DFT results

Task: estimate the optB88-vdW result for tetragonal GaTlLi$_2$Te$_4$ (space group I$\bar{4}$).
Answer: calculated minimum direct band gap 1.023 eV

Task: estimate the Stillinger-Weber (force field) result for Hg3Se2Te (space group C222).
Answer: average volume per atom 30 Å^3/atom